trigonal ZrSi$_3$O$_8$ (P3m1) / DFT-PBEsol / formation energy -2.9 eV per atom